crystal & space group & system & theory & remark & result \\
\hline
scheelite-type BaWO4 & I41/a & neutral O interstitial, 24-atom cell, from the pure elements & GGA-PBE & - & formation enthalpy 1.21 eV \\
rhombohedral Al$_2$AsSb & R3m & Sb$_\text{As}$ (q = 0), 28-atom cell, chemical potentials of the pure elements & SevenNet-0 (machine-learned potential) & - & formation enthalpy 0.57 eV \\
RuB2 & Pmmn & (100) surface, 14.2 Å film & PET-OMat-S (machine-learned potential) & - & surface formation energy 2.38 J/m2 \\
trigonal Cd$_3$Se$_2$Te & P-3m1 & Br$_\text{Te}$, 1 out of 4 & r2SCAN meta-GGA & - & substitutional energy -1.46 eV \\
rhombohedral YGaAl$_2$O$_6$ & R3 & - & MACE-MPA-0+D3(BJ) (machine-learned potential) & - & bulk modulus 184 GPa \\
Zn2AsBr(11-20) surface & R3m & 4.0 Å film & WC & - & ionization potential 5.70 eV \\
alpha-Mg$_3$Sb$_2$ & - & Ag$_\text{Mg}$ (6-fold site), -1.5% biaxial strain in the (0001) plane, 1/27 doping & GGA-PBEsol & - & cell length a 4.484 angstrom; unit cell dimension c 7.193 angstrom; average nearest-neighbor distance at the 6-coordinate dopant site 3.025 angstrom; relative change in volume per atom -0.480 % \\
(11-20)-oriented trigonal MgZn$_2$S$_2$Se surface & P3m1 & 5.9 Å thin film & GGA-PBE & - & ionization potential 5.99 eV \\
(001)-oriented B1 ZrN surface & - & 11.5 Å thin film & DFT-LDA & - & surface formation energy 1.79 J/m2 \\
orthorhombic K$_2$AgSb & Cmcm & - & GGA-PBE & - & low-frequency dielectric constant 12.6 \\
orthorhombic Cu2GeSe3 & Imm2 & (010) surface, 11.9 Å film & r2SCAN+rVV10 & doubtful & electronic DOS in a window of about ±0.2 eV centered on the Fermi energy 0.125 states/eV per atom \\
Hf$_2$Sn$_2$TeS$_3$Se$_4$ & - & free-standing 2D crystal & GGA-PBE & - & ΔE$_{mix}$ vs. isostructural 2D HfSnS$_2$Se$_2$ and 2D HfSnTe$_2$Se$_2$ -3.341 meV/atom \\